{"formula": "one Fe adatom on a (101) α-cristobalite SiO₂ slab with 4.9 F atoms/nm²", "case": "without surface reaction", "xc": "r2SCAN+rVV10", "remark": "this method missed its lab check", "adatom binding energy Eb, free-atom reference (positive = bound) [eV]": 0.19}